Simulation summary

Compound  Space group  Theory  Remark  Average electron effective mass [m0]
SrYAuSTe<sub>2</sub>  Cmcm  r2SCAN  doubtful  0.34
Bi3SbO4F4  Cm  LDA  -  0.51
Ba<sub>2</sub>CN<sub>2</sub>Cl<sub>2</sub>  C2/m  WC  -  0.48
ZnGa2SeS3  Cm  PBEsol  -  0.18
CsRbSnBrCl3I2  C2  TASK  -  0.77
MgCd<sub>3</sub>TeS<sub>2</sub>Se  Pm  LDA  -  0.11
BiYF6  Fm-3m  PBEsol  -  0.93
Li<sub>2</sub>AgAuHfS<sub>4</sub>  I222  r2SCAN  -  0.37
BaSr<sub>2</sub>SiO<sub>5</sub>  Fmmm  LDA  doubtful  0.41
Sr2HfZrO6  Cm  r2SCAN+D3(BJ)-ATM  -  0.49
Pb2CdSnTe4  R3m  HSE06  -  0.13
KNa2VSe4  I-42m  r2SCAN-L  -  1.15
MoSeTe  Pm  optB88-vdW  doubtful  0.78
SrPbTeO<sub>6</sub>  P312  HLE17  -  0.57
cesium metaniobate (CsNbO<sub>3</sub>)  R3m  LDA  -  1.15
AgInP<sub>2</sub>Se<sub>5</sub>S  P1  LDA  -  0.17
CaAgTeI  R-3m  SCAN  -  0.30
CuAuCdGeTe4  I-4  HSE06  -  0.04
Pb<sub>2</sub>CdS<sub>2</sub>Se  P3m1  LDA  doubtful  0.24
CaBi<sub>2</sub>S<sub>2</sub>O<sub>2</sub>  Cm  PBEsol  -  0.50
Mg<sub>5</sub>S<sub>3</sub>Te<sub>2</sub>  I-4m2  PBEsol  -  0.23
NaTlS  P3m1  PBEsol+D3  -  0.38
BiTeF  P6<sub>3</sub>mc  r2SCAN+D3(BJ)-ATM  -  0.29
HfTi2SiC4  P3m1  TM  -  0.67